Simulation summary

* ZnGa2VO6 (space group C2/c, monoclinic), (1 1 -1) facet, ZnO-terminated, with Ga beneath: r2SCAN+U half the trace of the surface stress tensor (tensile positive) -0.1 N/m